Computed values

[r2SCAN] Ni7PdSi8 (nickel palladium silicide) (P-1), (1 0 0) facet, nonmagnetic calculation: surface energy = 1.77 J/m2
[r2SCAN] Sc4NiCuSi6 (scandium nickel copper silicide) (Fmm2), (1 1 0) facet, nonmagnetic calculation: surface energy = 1.33 J/m2
[r2SCAN] LaTi2Ir2 intermetallic (I4/mmm), (1 0 5) facet: surface energy = 1.72 J/m2
[r2SCAN] Zr3CuO (zirconium copper oxide) (Cmcm), (1 3 0) facet: surface energy = 1.67 J/m2
[r2SCAN+rVV10] C2HN7O6 (P21/c), (120) surface: surface energy = 0.22 J/m2
[r2SCAN] Sc2AgSi2 (scandium silver silicide) (P4/mbm), (2 0 1) facet: surface energy = 1.28 J/m2
[r2SCAN] ZrGa2 (Cmmm), (311) surface: surface energy = 1.39 J/m2
[r2SCAN] MgCdSn2P4 (magnesium cadmium tin phosphide) (I-4), (1 0 1) facet: surface energy = 0.76 J/m2
[r2SCAN] NiRhP (P4/nmm), (110) surface, no spin: surface energy = 1.81 J/m2
[r2SCAN+rVV10] HgCd3Se4 (mercury cadmium selenide) (Pmn21), (0 1 0) facet: surface energy = 0.35 J/m2
[r2SCAN] Mg2ZrIr3 (P-3m1), (11-20) surface: surface energy = 2.10 J/m2
[r2SCAN] MgZn2O3 (magnesium zinc oxide) (Cmc21), (1 1 0) facet: surface energy = 1.27 J/m2
[r2SCAN] Tl2SnSeS2 (C2/m), (40-1) surface: surface energy = 0.16 J/m2
[r2SCAN] V2IrB2 (vanadium iridium boride) (Pnnm), (0 3 1) facet: surface energy = 3.00 J/m2
[r2SCAN] Mg3IrO6 (R3), (0001) surface: surface energy = 1.09 J/m2
[r2SCAN] W2NiB2 (tungsten nickel boride) (Immm), (0 1 0) facet, nonmagnetic calculation: surface energy = 3.28 J/m2
[r2SCAN] monoclinic LiYO2(0 1 1) slab: surface energy = 0.93 J/m2
[r2SCAN+rVV10] Ag2BiCuSe4 (silver bismuth copper selenide) (I-42m), (1 1 0) facet: surface energy = 0.39 J/m2
[r2SCAN+rVV10] In4As3S(1 0 2) slab (I-42m): surface energy = 0.52 J/m2
[r2SCAN] ZrRu2 intermetallic (P63/mmc), (10-13) facet: surface energy = 2.50 J/m2
[r2SCAN] CoRu3 (P63/mmc), (10-10) surface: surface energy = 2.84 J/m2
[r2SCAN+rVV10] HgIn4Te3 (P-43m), (100) surface: surface energy = 0.39 J/m2
[r2SCAN] TiSn15S32 (R-3m), (02-21) surface (remark: may be polar): surface energy = 0.44 J/m2
[r2SCAN] Sr4ZrN4 (strontium zirconium nitride) (P-1), (1 0 1) facet: surface energy = 0.88 J/m2
[r2SCAN] Cs2AgTaS4 (cesium silver tantalum sulfide) (Fddd), (0 1 1) facet: surface energy = 0.13 J/m2
[r2SCAN] L12 TaRh3(2 2 1) slab (Pm-3m): surface energy = 2.83 J/m2
[r2SCAN] Ti4ON(1 1 2) slab (I41md): surface energy = 2.31 J/m2
[r2SCAN] MnPt6Cu intermetallic (Fm-3m), (2 1 1) facet: surface energy = 1.96 J/m2
[r2SCAN] BiCu8In7Se8S8 (C2), (10-1) surface: surface energy = 0.40 J/m2
[r2SCAN] CaTa2Ir2 intermetallic (I4/mmm), (0 0 1) facet: surface energy = 1.49 J/m2
[r2SCAN] Ag3Ge5P6 (I-43m), (100) surface: surface energy = 1.05 J/m2
[r2SCAN+rVV10] Sc2BiSe (scandium bismuth selenide) (P-6m2), (10-12) facet: surface energy = 0.99 J/m2